DFT results

Al(C2H5)3 adsorbed on the C2H5-precovered Al-terminated θ-CuAl2(001) surface (6.2 C2H5/nm²), supercell area of 1.46 nm² by rev-vdW-DF2 (remark: this method missed its lab check on clean surfaces; the surface itself rearranges; it binds differently on the clean surface) → coverage-induced change in adsorption energy from the clean surface (positive if weaker) 0.61 eV
SiO2 on Si(110), Si dangling bond (backed by three Si, a centre of the Pb family) near the interface, 0.9 Å into the Si from interface 1, total charge 0, reaction: Si• + NH3 → Si-NH2 + H by HISS (remark: one path at one site in one model; the released atom ends up bonded, not free; an end point may not be fully relaxed; more than one step, with one saddle converged; the path dips below its start; not checked against measurements) → ETS − EIS 0.96 eV
ion-pair production in the gas phase (e + InFBr → InF⁺ + Br⁻ + e) by ωB97M-V//ωB97X-D3(BJ) (remark: not checked against measurements) → thermochemical reaction threshold ΔE(0 K) 7.97 eV
a-Ga2O3, O atom (bonded to 3 Ga; 3.95 Å from the defect) at interstitial H (charge -1; as H on metal; nearest metals Ga at 1.5 Å, Ga at 1.9 Å, Ga at 2.9 Å, Ga at 3.2 Å and Ga at 3.3 Å) by r2SCAN (remark: such values missed their lab check; a learned potential made the glass; usually not the lowest form at this charge) → ¹⁷O quadrupole coupling constant (C_Q) 5.93 MHz, asymmetry ηQ of the quadrupole coupling tensor 0.38
amorphous In-Ga-Zn oxide (In:Ga:Zn = 3:1:2), 11 O atoms (those within 4 Å of the defect) at an O vacancy (charge +2; the missing O was bonded to 1 In and 2 Zn; nearest metals Zn at 2.2 Å, In at 2.6 Å, Zn at 2.9 Å, Zn at 3.2 Å and In at 3.2 Å) by r2SCAN (remark: not checked against measurements; a learned potential made the glass; without the cell's charged background, about 0.2 eV higher per unit of positive charge) → site-averaged initial-state O 1s CLBE shift relative to the same sites without the defect 0.20 eV
BH2OC(CF3)(CHC(CF3)(O)) adsorbed on Rh(211) by rev-vdW-DF2 → nearest-neighbour B_ads–Rh_surf distance 2.10 Å, nearest-neighbour H_ads–Rh_surf distance 1.66 Å, nearest-neighbour C_ads–Rh_surf distance 2.11 Å, nearest-neighbour O_ads–Rh_surf distance 2.15 Å, longest B-H bond length in the adsorbate 1.50 Å, length of the B–O bond in the adsorbed state 1.36 Å
diamond cubic Si (space group Fd-3m), As–C complex (As_Si–C_i), total magnetic moment 1 μB for q = 0 and 0 μB for q = -1 by HISS (remark: it has rearranged away from the named sites) → ΔQ in the one-dimensional configuration coordinate diagram (0/-1) 0.91 amu^½ Å, largest single-atom relaxation between charge states 0 and -1 0.06 Å
the gas-phase dissociative electron attachment e⁻ + RuBr2(CO)3 → RuBr(CO)3 + Br⁻ by r2SCAN-D4//ωB97X-D3(BJ) (remark: not checked against measurements) → thermochemical reaction threshold ΔE(0 K) -0.62 eV
fluorinated α-Al2O3(0001) with 15.3×10¹⁴ F/cm², reaction Al* + F* + C2H6(g) → Al(C2H5)* + HF(g) at a top Al atom (originally bonded to 3 O and 3 F), 1.37 nm² supercell by HSE06-D3(BJ)//r2SCAN+rVV10 (remark: not checked against measurements) → reaction energy for uptake of the ligand 3.04 eV
P21/c phase of ZrO2, εxx = εyy = -3% referred to the polar phase's (111) plane, this phase's own lowest-energy orientation by r2SCAN+rVV10 → mean Born dynamical charge of Zr 5.33 e, mean Born dynamical charge of O -2.67 e
amorphous In-Ga-Zn oxide (In:Ga:Zn = 4:1:1), O atom (bonded to 3 In and 1 Zn at 1.96 to 2.20 Å), defect-free, quenched sample 4 by HSE06 on r2SCAN geometries (remark: such values missed their lab check; a learned potential made the glass) → ¹⁷O quadrupole coupling constant (C_Q) -1.75 MHz
gaseous Mo(acac)3, acac: acetylacetonato by r2SCAN-D4//PBE0-D3(BJ) → ΔE(BS doublet − quartet) 50.7 kJ mol⁻¹
wurtzite GaN (space group P63mc), F on N's site next to P on N's site, charge +2, atom: F with 4 Ga at 2.17 to 2.24 Å, part of the defect by r2SCAN → ground-state Bader charge of F -0.83 e
the aqueous oxidation of the Si-H bond of SiH(SiH3)2-H (a cluster model of silicon) by H2O2 with F⁻, 3 further explicit waters, etchant at 1 mol/L, its parts already together, multistep oxidation by ωB97M-V/SMD//B3LYP-D4 (remark: this method missed its lab check) → ΔE_elec of the reactant complex vs. separated reactants -19.3 kJ mol⁻¹, relative electronic energy of TS1 (Si–F bond forming, separated reactants = 0) 16.4 kJ mol⁻¹, relative electronic energy of the adduct intermediate (separated reactants set to zero) 6.1 kJ mol⁻¹, electronic energy of the second transition state relative to the separated reactants (H-O forms, Si-H breaks, O-O breaks and H transfer) 87.9 kJ/mol, product complex (PC) electronic energy relative to infinitely separated reactants -442.9 kJ mol⁻¹
the gas-phase reaction SiMe3(NC4H8) + NH3 → SiMe2(NH2)(NC4H8) + CH4, NC4H8: pyrrolidino by transition-state theory on ωB97M(2)//PBE0-D3(BJ) (remark: not checked against measurements; the barrier from the reactants' complex may be much higher) → log10 of the pseudo-first-order rate coefficient (s⁻¹) at 200 °C under 100 Pa of the co-reactant -21.7, log10 of the pseudo-first-order rate coefficient (s⁻¹) at 300 °C under 100 Pa of the co-reactant -17.6, log10 of the pseudo-first-order rate coefficient (s⁻¹) at 400 °C under 100 Pa of the co-reactant -14.6
bare W(110), reaction MoCl5 → MoCl4* + Cl*, 1.13 nm² cell by optB88-vdW//r2SCAN+rVV10 (remark: r2SCAN+rVV10 missed its lab check on barriers) → TS energy relative to separated reactants -5.99 eV
ion-pair production in the gas phase (e + AsOI → AsI⁺ + O⁻ + e) by r2SCAN-D4//ωB97X-D3(BJ) (remark: not checked against measurements) → thermochemical reaction threshold ΔE(0 K) 12.04 eV
hydrogenated amorphous silicon carbonitride (SiCN:H) with 39% H (modelled as Si36N22C28H54), one NO molecule by r2SCAN+rVV10 (remark: not checked against measurements; the glass is a bond-switching model; the search can miss sites where the gas takes an electron or reacts) → median lowest-site insertion energy E_ins (5 cells, free-gas reference, negative = bound) -0.30 eV, median solution energy over 5 cells with zero-point correction (most favourable site in each, relative to the free gas, negative if bound) -0.28 eV
CH3CHCHC(CH3)O/RuAl(100) (Al-terminated) by rev-vdW-DF2 → ΔZPE of adsorption 0.02 eV, total net Bader charge summed over the adsorbate atoms -1.64 e, work function change upon adsorption at one adsorbate per 1.07 nm² 0.24 eV, wavenumber of the stiffest harmonic adsorbate mode 3020 1/cm
gas-phase oxidative addition Rh(C2H4)(acac) + NH3 → RhH(C2H4)(acac)(NH2), acac: acetylacetonate by transition-state theory with Eckart tunneling on PW6B95-D3(BJ)//ωB97X-D3(BJ) (remark: the same calculation in ωB97M-V missed its lab check on rates; may be far slower at low pressure; the pair may be trapped as a complex) → log10 k at 100 °C (high-pressure limit, k in cm³ molecule⁻¹ s⁻¹) -15.9, log10 k at 200 °C (high-pressure limit, k in cm³ molecule⁻¹ s⁻¹) -15.5, log10 k at 300 °C (high-pressure limit, k in cm³ molecule⁻¹ s⁻¹) -15.1, log10 k at 400 °C (high-pressure limit, k in cm³ molecule⁻¹ s⁻¹) -14.8
gaseous IrF2(NH2), name: amidodifluoroiridium by ωB97M-V//ωB97X-D3(BJ) → triplet energy relative to the singlet (without ZPE) 0.16 eV
Al3Ni (space group Pnma), 0.2 at.% excess Al by RPBE + dilute-defect thermodynamics (remark: the same calculation in r2SCAN missed its lab check on diffusion in compounds) → apparent activation energy of b-axis diffusion at 300 °C, Al vacancy mechanism, formation plus migration 2.18 eV, apparent activation energy of b-axis diffusion at 300 °C, Ni vacancy mechanism, formation plus migration 2.06 eV, sum of effective formation and migration energies for Al interstitial diffusion along b at 300 °C 1.95 eV, sum of effective formation and migration energies for Ni interstitial diffusion along b at 300 °C 2.80 eV
tBuNHNH2 adsorbed on α-cristobalite SiO2(101) with 4.9 single silanols per nm², molecular adsorption, coverage 0.61 nm⁻² by r2SCAN+rVV10 (remark: this method missed its lab check) → adsorption energy (negative if bound) -1.06 eV
clean Si0.75Ge0.25(001) surface with (2×1) periodicity, reaction PH3(g) → PH2* + H* (dissociative adsorption) at the two atoms of one dimer (bare Si and bare Si), 2.41 nm² supercell by RPBE//r2SCAN+rVV10 (remark: not checked against measurements; one random arrangement of the alloy) → energy of adsorption before reaction, with negative values for bound states -0.79 eV, reaction energy from separated reactants to product -1.70 eV